Simulation summary

When jeppeite (potassium hexatitanate) is calculated with r²SCAN, the magnetic moment is 0.00 μB per atom.